At the DFT (r2SCAN) level, fluorite cadmium(II) fluoride (110) (Fm-3m, No. 225) shows a surface energy of 0.6 J/m2. According to hybrid DFT (HSE06), Ag2ZnSiS4 (Pc) has a calculated band gap of 3.0 eV. Experiment gives it a band gap of 3.28 eV (monoclinic, direct). According to LDA against the same mixture relaxed again, La3Ge2Si2 (C2/m) (compare: mixture) has a LDA decomposition energy (compound minus competing-phase mixture) of -6 meV atom⁻¹. At the evGW0 level, Cs2As3 (Fmmm, No. 69) shows a calculated band gap of 1.7 eV. According to DFT (r2SCAN), Ba4Mg(CN2)4F2 (I-4, No. 82) has a theoretical density of 3.79 g/cc, an energy above the lowest-energy combination of other phases of 108 meV atom⁻¹ and a cohesive energy Ec of 5.56 eV/atom. According to DFT (r2SCAN), copper(II) tantalate (P42/mnm, No. 136) has a largest atomic magnetic moment of 0.72 μB, a saturation magnetisation μ_0M_s of 0.00 T and an energy of the lowest non-ferromagnetic order relative to the ferromagnetic state of -16 meV per magnetic atom. According to r2SCAN+rVV10, Ag3Hg2In3Te8 (P-4, No. 81) has a theoretical density of 6.43 g/cc, an energy above the lowest-energy combination of other phases of 3 meV atom⁻¹ and a cohesive energy Ec of 2.72 eV/atom. According to DFT (r2SCAN), Cu3AsO4 (P-3m1, No. 164) has a ΔHf of -0.8 eV/atom.